Calculated properties

polar orthorhombic (Pca21) ZrO2 with Ba on 3.12% of the cation sites and compensating vacancies on 1.56% of the O sites, (001) film at +1% biaxial strain, one quasi-random Zr31BaO63 cell, uniform polarization reversal with the polar and spacer layers swapping roles
functional: PBEsol
remark: the same calculation in r2SCAN+rVV10 missed its lab check; real films switch at far lower fields
intrinsic coercive field from the path's steepest slope (forward): 15.9 MV/cm
intrinsic coercive field from the path's steepest slope (backward): 11.4 MV/cm

gas-phase reaction InF3 + HCOOH → In(HCOO)F2 + HF
functional: PW6B95-D3(BJ)//ωB97X-D3(BJ)
reaction enthalpy at 298 K: -62.8 kJ/mol

CrB-type calcium monosilicide [Cmcm], r2SCAN-relaxed structure, c < a < b
functional: HSE06
mean Fermi velocity: 5.34 ×10⁵ m/s

gas-phase dissociation AlMe2(OAc) → AlMe(OAc) + CH3
functional: ωB97M-V//ωB97X-D3(BJ)
remark: not checked against measurements
bond dissociation energy at 0 K: 3.83 eV

clean Ru(0001) surface versus an a-HfO2 surface with 6.7 OH groups per nm², initial uptake of HfI4 with no inhibitor, partial pressure of the precursor: 10 Pa
functional: transition-state theory on r2SCAN+rVV10 (no better than guessing on published processes)
remark: this method missed its lab check on sticking probabilities; first steps on ideal surfaces, not a film's selectivity; one patch of a glass that a learned potential made; this approach missed its lab check on selectivity; uptake on HfO2 may be too high; uptake on Ru(0001) may be too high
log10 of the uptake rate on Ru(0001) over that on HfO2 (150 °C): 0.0
log10 of the uptake rate on Ru(0001) over that on HfO2 (250 °C): 0.0
log10 of the uptake rate on Ru(0001) over that on HfO2 (350 °C): 0.0

Al-substituted polar orthorhombic ZrO2 with Al on 6.25% of cation sites and 1.56% of the O sites vacant to compensate it, (001) film under +2% biaxial strain, one quasirandom Zr30Al2O63 supercell, lowest of the unconstrained polarization-reversal paths found, 32 f.u. reversed
functional: r2SCAN+rVV10
remark: the polar phase is strongly distorted
volume per cation site (at the transition state): 34.66 Å³
calculated band gap (at the transition state): 4.10 eV

(110) face of silicon in which every outermost atom carries one hydrogen atom, B2H6 adsorbed, 1.25 nm² surface unit cell
functional: r2SCAN+rVV10
change in the cell's dipole moment on adsorption (positive if its positive end points outward): 0.01 e Å
zero-point correction to the adsorption energy: 0.02 eV
harmonic entropy of adsorption (250 °C, 1 bar): -112 J/(mol K)

free-standing (101) slab of tetragonal (P42/nmc) ZrO2 with 3 cation layers, 4 oxygen per 45 Å² of each face exchanged for 2 fluorine apiece, indices for lattice parameters 3.6, 3.6 and 5.2 Å
functional: LDA on r2SCAN+rVV10 geometries
remark: not checked against measurements
energy of the crystal that it was cut from relative to the bulk monoclinic (P21/c) phase: 54.7 meV per cation

Mo/O/Mo sandwich with bcc (110) leads and an O coverage of 35.6 atoms/nm², layers listed bottom to top, close-packed directions aligned
functional: PBEsol + Landauer transport
remark: the same calculation in r2SCAN missed its lab check on sharp joins of pure metals; an idealized interface; a lower structure may exist
specific resistance of one spin channel alone (spin up): 17.4 fΩ m²
specific resistance of one spin channel alone (spin down): 16.7 fΩ m²

interstitial O in amorphous InGaZnO4 of low density (5.53 g/cm³), at a site where it rests at charge 0 as a peroxide ion, with O bonded to Zn at 2.00 Å, Ga at 2.05 Å, In at 2.38 Å, and O bonded to Zn at 1.97 Å, Zn at 2.11 Å
functional: HSE06 (relaxed in HSE06)
remark: a learned potential made the glass; not checked against measurements, and a related check on crystals missed; one site in one model; includes a lasting rearrangement of the glass
transition level below conduction band (-1/-2): 1.46 eV
transition level above valence band (0/-2): 1.58 eV
transition level above valence band (-1/-2): 1.22 eV

(0001) face of 4H-SiC with a single OH on every outermost silicon, reaction O-H* + MoCl5 → O-MoCl4* + HCl, 0.98 nm² surface unit cell
functional: optB88-vdW//r2SCAN+rVV10
remark: not checked against measurements; on the hexagonally stacked one of this polytype's two terraces
reaction energy (from the separated reactants to the adsorbed products): -0.59 eV
reaction energy (from the separated reactants to the separated products): -0.23 eV
desorption energy of the gaseous product: 0.36 eV

second transition state for cleavage of the Si–O bond in the SiO2 cluster model Si(OH)2F-OSiH3 by H2F3⁻ in water, 3 further explicit waters, etchant at 1 mol/L, associative path; at this point: Si-O breaks and 2 H transfers
functional: ωB97M-V/SMD//B3LYP-D4
Si-O Wiberg bond order (bond to the leaving group): 0.23
intrinsic atomic orbital charge on the central Si: 2.00 e
intrinsic atomic orbital charge on the leaving O: -0.88 e